Relaxed structures from a DFT study of one impact of a neutral 50 eV Ar atom on β-Si3N4(0001) with 6.0 NH2 and 6.0 NH per nm², after 6.0 exchanges per nm² of NH2 for Cl; incident along the normal, on a line that passes 0.08 Å from H 0.7 Å above the top and 0.49 Å from N 0.1 Å below the top

They can include metastable forms, forms that only their symmetry keeps from distorting, and reference structures, such as a clean host or a free molecule. Many lattices were held, and may come from another functional. Learned potentials proposed many of the starting structures, and made any amorphous part.

A slab after an impact (9 Cl, 26 H, 60 N and 45 Si atoms, net moment 1 μB), relaxed in r2SCAN with the first 60 atoms held:
140
Lattice="-6.5791 11.3953 0 -6.5791 -11.3953 0 0 0 22.8" pbc="T T F"
H -6.299 -6.236 2
H -8.83 -2.822 2
H -4.608 -2.337 2
H -2.251 0.976 2
H -6.299 1.361 2
H -11.187 1.461 2
H -8.83 4.775 2
H -4.608 5.26 2
H -6.299 8.957 2
H -7.236 -8.669 2.36
H -8.612 -5.731 2.36
H -3.89 -4.592 2.359
H -2.033 -1.933 2.36
H -7.236 -1.072 2.36
H -10.469 -0.794 2.359
H -8.612 1.866 2.36
H -3.89 3.005 2.359
H -7.236 6.525 2.36
N -6.782 -9.003 3.197
N -4.386 -7.597 3.197
Si -5.427 -6.218 3.197
N -8.549 -5.171 3.197
N -4.406 -4.818 3.197
Si -9.251 -3.586 3.197
Si -5.059 -1.591 3.197
N -6.782 -1.406 3.197
N -1.97 -1.372 3.197
N -10.985 -1.02 3.197
N -4.386 0 3.197
Si -2.672 0.213 3.197
Si -5.427 1.379 3.197
Si -11.638 2.207 3.197
N -8.549 2.426 3.197
N -4.406 2.779 3.197
Si -9.251 4.011 3.197
Si -5.059 6.006 3.197
N -6.782 6.191 3.197
N -4.386 7.597 3.197
Si -5.427 8.975 3.197
Si -7.731 -8.975 4.649
N -6.376 -6.19 4.649
Si -8.099 -6.006 4.649
Si -3.907 -4.011 4.649
N -2.193 -3.798 4.649
N -8.752 -2.778 4.649
N -4.609 -2.426 4.649
Si -1.52 -2.207 4.649
Si -7.731 -1.378 4.649
Si -10.487 -0.213 4.649
N -8.772 0 4.649
N -2.173 1.02 4.649
N -11.188 1.372 4.649
N -6.376 1.406 4.649
Si -8.099 1.591 4.649
Si -3.908 3.586 4.649
N -2.193 3.798 4.649
N -8.752 4.818 4.649
N -4.609 5.171 4.649
Si -7.731 6.218 4.649
N -6.376 9.003 4.649
Si -5.369 8.94 6.035
N -6.802 -9.011 6.107
Si -5.427 -6.207 6.109
N -8.518 -5.18 6.11
N -4.398 -4.81 6.105
N -10.925 -3.837 6.068
Si -9.228 -3.599 6.093
Si -5.084 -1.597 6.104
N -6.808 -1.405 6.095
N -1.931 -1.362 6.13
N -11 -1.023 6.084
N -4.395 -0.005 6.123
Si -2.67 0.2 6.107
Si -5.431 1.381 6.104
Si -11.65 2.202 6.101
N -8.556 2.426 6.088
N -4.402 2.785 6.095
N -10.96 3.803 6.144
Si -9.237 4.017 6.108
Si -5.067 6.001 6.085
N -6.793 6.183 6.098
N -6.41 8.643 7.348
N -8.813 -2.743 7.548
N -11.191 1.359 7.542
N -6.407 1.443 7.542
Si -8.124 1.587 7.542
N -4.625 5.157 7.546
Si -7.76 6.302 7.534
Si -7.748 -8.996 7.574
N -6.377 -6.203 7.575
Si -8.096 -6.001 7.579
Si -3.941 -3.985 7.576
N -4.682 -2.437 7.551
Si -7.741 -1.376 7.563
Si -10.515 -0.253 7.584
N -8.787 -0.003 7.641
N -2.218 1.02 7.582
Si -3.904 3.574 7.552
N -8.703 4.838 7.585
N -2.233 -3.765 7.69
Si -1.518 -2.14 7.663
N -2.197 3.8 7.673
N -6.55 9.733 8.52
N -6.719 -8.994 8.929
N -8.666 -5.09 8.922
N -4.435 -4.898 8.937
N -6.726 -1.4 8.917
N -2.492 -1.421 8.947
N -8.614 2.47 8.912
N -4.461 2.75 8.927
Si -5.426 -6.261 9.016
Si -9.324 -3.514 9
Si -5.023 -1.555 9.014
Si -2.821 0.238 9.013
Si -5.514 1.428 9.014
Si -11.624 2.178 8.99
Si -9.279 4.015 8.997
Si -4.934 5.993 8.991
N -6.665 6.505 8.965
N -4.508 0.079 9.118
N -10.967 3.769 9.133
N -4.429 7.621 9.101
Si -6.002 8.291 9.219
H -8.742 1.89 9.738
H -7.18 -8.755 9.803
H -8.507 -5.549 9.819
H -3.986 -4.604 9.802
H -2.163 -1.802 9.835
H -7.176 -1.066 9.765
H -3.929 2.939 9.772
H -7.167 6.174 9.803
Cl -11.104 1.047 10.628
Cl -6.473 -6.243 10.805
Cl -8.859 -2.602 10.775
Cl -2.187 1.075 10.799
Cl -6.519 1.48 10.82
Cl -8.677 4.915 10.775
Cl -4.638 5.091 10.801
Cl -4.71 -2.456 10.861
Cl -6.487 8.467 11.253
